Simulation summary

Q: What does r2SCAN give for orthorhombic HfTi2AlN (Cmcm, no. 63)?
A: The density is 7.10 g/cm³, the energy above competing phases is -1 meV/atom, the cohesive energy is 5.90 eV/atom and the states at Fermi level is 0.45 per eV per atom.